Formula & Space group & Case & experiment & Theory & Remark & Result \\
\hline
MoSnSe4 & Imma & - & - & r2SCAN meta-GGA & - & ρ 5.696 g/cm^3; nearest-neighbor distance averaged over all atoms 2.572 angstrom; cell parameter a 6.898 angstrom; unit-cell parameter b 8.022 angstrom; lattice parameter c 11.18 angstrom; avg. NN distance at the Mo site (6 neighbors) 2.548 angstrom \\
ZnS (zinc sulfide) & P6$_{3}$mc & at 12 GPa, started as wurtzite & ZnS (wurtzite 2H, P63mc) at ambient pressure: density 4.09 g/cm³ (X-ray density) & GGA-PBEsol & - & ρ 4.728 g/cm^3; nearest-neighbor distance averaged over all atoms 2.231 angstrom; closest interatomic contact involving zinc 2.231 angstrom \\
SnGeSeTe & Pm & +5.4% shear strain between [100] and [010] & - & r²SCAN+rVV10 & - & m$_{e}$* 0.26 m₀ \\
WSSe & - & two-dimensional structure & - & GGA-PBE & doubtful & ionization potential 5.8 eV \\
CdZn$_{3}$S$_{2}$Se$_{2}$ & R3m & -1.2% biaxial strain in the (11-20) plane & - & GGA-PBEsol & - & strain-induced change in total energy 2.354 meV/atom; mean in-plane stress (negative in compression) -1.423 GPa \\
TaNbO$_{4}$ & Cmmm & - & - & r2SCAN meta-GGA & doubtful: it includes the strain energy of another functional's geometry & E$_{form}$ -2.8 eV/atom \\
PdCuAl$_{4}$ & P4/mmm & - & - & GGA-PBE & - & cell parameter a 4.204 angstrom; lattice parameter c 5.800 angstrom; ρ 4.502 g/cm^3; nearest-neighbor distance averaged over all atoms 2.541 angstrom \\
HgMgS$_{2}$ & P3m1 & - & - & GGA-PBE & - & lowest optical phonon frequency at Γ (imaginary shown as negative) 48.01 cm⁻¹ \\
W$_{2}$Mo$_{2}$Se$_{5}$Te$_{3}$ & P3m1 & +3.6% shear strain between [11-20] and [1-100] & - & HSE06@PBE & - & calculated minimum direct energy gap 1.604 eV \\
InSe & - & sheet & - & GGA-PBEsol & - & hole effective mass (harmonic mean over directions) 0.649 m₀ \\
Al$_{4}$Sb$_{3}$P & P$\bar{4}$3m & - & - & PET-OMAD-S (machine-learned potential) & - & E$_{form}$ -0.2 eV/atom \\
InH$_{2}$F & P4/mmm & +0.75% uniaxial strain along [001] & - & DFT-LDA & - & electronic DOS in a window of about ±0.2 eV centered on the Fermi energy 0.070 states/eV per atom; strain-induced change in total energy 0.673 meV/atom; uniaxial stress σ (positive in tension) 1.870 GPa \\
Pt2Mo-type VNi2 & Immm & +1.5% biaxial strain in the (010) plane, other dimensions held & - & MEAM (force field) & doubtful: it relaxed to a cell whose proportions differ from the given one's by over 8% & strain-induced change in total energy 8.721 meV/atom; mean in-plane stress (negative in compression) 7.362 GPa \\
MnFe$_{3}$ & P4/mmm & - & - & MEAM (force field) & - & average volume per atom 12 Å³/atom \\
rutile MnF2 & P42/mnm & - & band gap 9.0 eV (rutile) & GGA-PBE & not the ground state & calculated band gap 1.0 eV \\
Ti$_{2}$NiAl$_{3}$ & Pmm2 & - & - & MACE-MPA-0 (machine-learned potential) & - & lowest optical phonon frequency at Γ (imaginary shown as negative) 86.79 cm⁻¹ \\
WMoS$_{4}$ & - & two-dimensional structure & - & GGA-PBEsol & - & ionization potential 5.9 eV \\
GaBAsSb & R3m & - & - & DFT-LDA & - & electronic DOS in a window of about ±0.2 eV centered on the Fermi energy 0.363 states/eV per atom; mean Fermi speed 8.961 10⁵ m/s \\
Pd$_{2}$Cu$_{2}$InSnBi$_{2}$ & P3m1 & +3.38% shear strain between [1-100] and [0001] & - & PET-OMat-S (machine-learned potential) & - & strain-induced change in total energy 2.257 meV/atom; shear stress 1.047 GPa \\
HfZrC2 & R-3m & +0.8% biaxial strain in the (11-20) plane & - & PET-OMAD-S (machine-learned potential) & - & strain-induced change in total energy 2.146 meV/atom; mean in-plane stress (negative in compression) 3.517 GPa \\
LiZnC12 & P6/mmm & - & - & PBE+D4 & - & calculated band gap 0.0 eV \\
B20 RuGe & P213 & - & - & PET-MAD-S 1.6 (machine-learned potential) & - & polycrystalline shear modulus in the Voigt-Reuss-Hill approximation 66.48 GPa; Young's modulus E in the Hill approximation 173.9 GPa; single-crystal elastic constant C11 205.8 GPa; single-crystal elastic constant C12 123.5 GPa; single-crystal elastic constant C44 91.69 GPa; VRH Poisson's ratio 0.308 \\
ScCo$_{6}$AsP$_{3}$ & P$\bar{6}$m2 & - & - & MACE-MPA-0 (machine-learned potential) & - & lowest optical phonon frequency at Γ (imaginary shown as negative) 78.12 cm⁻¹ \\
Ca$_{2}$AuAgSb$_{4}$ & P$\bar{4}$m2 & - & - & PET-OMat-S (machine-learned potential) & - & lowest optical phonon frequency at Γ (imaginary shown as negative) 11.38 cm⁻¹ \\